DFT results

Q: What does DFT (LDA) give for a sheet of Zr4S7Se?
A: The ionization potential is 6.58 eV.

Task: estimate the OFR2 result for Sr substituting for Ba (6-fold site) in Ba8AuN2 (space group C2/m) (4.17% Sr).
Answer: density of states within about 0.4 eV of the Fermi level 0.897 states/eV per atom

Task: estimate the SOGGA result for Ti₅Ru₃ (space group P4/mmm).
Answer: calculated band gap 0.00 eV

Task: estimate the hybrid DFT (HSE06) result for a (0001) thin film of InSn₃ (approximately 11 Å thick, with Al on the outermost In sites).
Answer: calculated band gap 0.00 eV

Q: What does r²SCAN+rVV10 give for Ca4AsP7 (space group Cm) (remark: doubtful: it includes the strain energy of another functional's geometry)?
A: The energy of mixing from CaAs2 and CaP2 in the P21/m structure is 1.328 meV/atom.

Task: estimate the DFT (r2SCAN) result for a neutral Bi vacancy in AgBi2F8 (space group C2/m) (33-atom cell).
Answer: mean outward shift of the defect site's first shell of neighbours 0.171 Å and largest shift of a host atom 0.762 Å

Q: What does DFT-PBEsol give for Mn₂ZnGa₉ (space group P1) (middle one of the dopant pairs)?
A: The shortest distance between the two Zn atoms is 3.376 Å.

Task: estimate the DFT (r2SCAN) result for NaGaO₂ (sodium metagallate) (space group I4̄2d).
Answer: lattice constant a 5.176 Å and lattice constant c 7.687 Å

Q: What does hybrid DFT (HSE06) give for a Cr-on-Al substitution (4-fold site) in mullite-type Bi₂Al₄O₉ (1/8 substitution)?
A: The calculated widest gap near the Fermi level is 2.628 eV, the calculated gap between filled and empty levels is 2.628 eV, the net spin moment of the cell is 3 μB and the largest spin moment on one atom is 2.425 μB.

Q: What does DFT (r2SCAN) give for Ti₄AuGaC₂ (space group P6̄m2)?
A: The volume is 13.7 Å³ per atom.

Q: What does r²SCAN+rVV10 give for BaIrP (010) (space group Cmce) (t_film = 7.7 Å)?
A: The work function is 4.00 eV.

Task: estimate the AM05 result for an Al-on-Mo substitution in scheelite-type strontium molybdate(VI) (space group I4₁/a) (1/4 substitution) (remark: doubtful: it includes the strain energy of another functional's geometry).
Answer: substitution energy 5.90 eV